Crystal  Space group  System  Theory  Remark  Result
4H-SiC  #186  P–P complex (P_C–P_Si), hexagonal C site plus cubic (k) Si site, M(q = +1) = 1 μ_B, M(q = 0) = 0 μ_B  DD-r²SCAN  one charge is never the lowest (negative U); such values missed their lab check  PL FWHM (0 K, hole capture, initial charge 0) 0.53 eV
ordered Hf₀.₅Zr₀.₅O₂  #7  oxygen divacancy (v_O–v_O), on the O site with 2 Hf + 2 Zr neighbours at a mean 2.19 Å and the O site with 2 Hf + 2 Zr neighbours at a mean 2.19 Å, net spin 1 μB at charge +1 and 0 μB at charge 0, metastable configuration at charge +1  DFT-r2SCAN  the host also self-traps holes; such values missed their lab check  PL FWHM (0 K, hole capture, initial charge 0) 0.42 eV
wurtzite GaN  -  Mn–vacancy complex (Mn_Ga–v_N), net magnetization 5 μB (q = 0), 4 μB (q = -1)  DFT-HSE06  such values missed their lab check  PL FWHM (0 K, hole capture, initial charge -1) 0.39 eV
C  Fd-3m  Y on C's site, net spin 1 μB at charge 0 and 0 μB at charge -1  DD-r²SCAN  such values missed their lab check  luminescence band width at 0 K for capture of an electron by the defect with charge 0 0.22 eV; PL FWHM (0 K, hole capture, initial charge -1) 0.09 eV